Simulation summary

| Crystal | Symmetry | Method | Remark | Result |
|---|---|---|---|---|
| SrMg2BiSb | P3m1 | DFT (r2SCAN) | signs depend on the cell's orientation | NLO coefficient d33 -17.6 pm/V; NLO coefficient d22 -4.47 pm/V; NLO coefficient d31 -2.87 pm/V |
| K3SbS4 | I-43m | DFT (r2SCAN) | signs depend on the cell's orientation | NLO coefficient d14 12.4 pm/V |
| CaTi2F10 | C2 | DFT (r2SCAN) | signs depend on the cell's orientation | NLO coefficient d16 0.18 pm/V; NLO coefficient d22 -0.18 pm/V; NLO coefficient d14 -0.06 pm/V; NLO coefficient d23 0.03 pm/V |
| LuInO3 | P63cm | DFT (r2SCAN) | signs depend on the cell's orientation | NLO coefficient d31 -0.73 pm/V; NLO coefficient d33 0.53 pm/V |